Calculated properties

oxygen vacancy in the O-enriched (+5.6 O/nm²) TiN(111)/o-Hf0.5Zr0.5O2/TiN(111) heterostructure, 4.1 Å from the electrode's outer plane at interface 1, in the orthorhombic Hf0.5Zr0.5O2, at a site bonded to 2 Hf + 2 Zr, 6.3×10¹³ per cm²
functional: HSE06
remark: one site in one model; includes a false magnetism of the electrode
ΔN_Bader of the electrode due to the defect (positive for electrons gained): -0.47
shortest Hf-Hf distance across the vacancy: 3.28 Å

N on O's site in a stack of monoclinic HfO2(010) between TiN(001) electrodes, 4.3 Å from the electrode's outer plane at interface 1, in the monoclinic HfO2, at a site bonded to 3 Hf, 9.4×10¹³ per cm²
functional: LAK
remark: one site in one model; includes another atom's leaving its site
ΔN_Bader of the electrode due to the defect (positive for electrons gained): -1.40
Bader effective charge of the N atom (negative = electrons gained): -1.80 e